Computed values

Task: estimate the PBEsol result for tetragonal NpCu₄Al₈ (space group I4/mmm, No. 139) (biaxially strained by +1.5% in the (001) plane).
Answer: lattice constant a 8.870 Å, lattice parameter c 5.013 Å, theoretical density 5.954 g cm⁻³, average nearest-neighbor distance ⟨d_NN⟩ 2.623 Å, minimum first-shell distance around Np 3.070 Å and longest Np–neighbour distance in the first coordination sphere 3.377 Å